According to r²SCAN+rVV10, C16H14CdN6S4 [P-1] has a B/G of 2.94, a longitudinal elastic wave velocity (v_l) of 3.68 km s⁻¹, a shear wave velocity of 1.78 km s⁻¹, a v_m of 2.00 km s⁻¹, a T_Debye of 258 K and a minimum lattice thermal conductivity of 0.76 W m-1 K-1.
At the r²SCAN+U level, the europium molybdenum fluoride EuMoF6 [R-3] shows a n(F 2p) per atom summed over filled states of 5.6 and an occupied F 2p band center relative to the Fermi level of -4.66 eV.